DFT results

Task: estimate the AM05 result for Sc8AlGaN10 [R-3m] (remark: doubtful: it includes the strain energy of another functional's geometry).
Answer: energy of mixing ΔE_mix (reference states: Sc4GaN5 and Sc4AlN5, both in space group R-3m) 0.709 meV/atom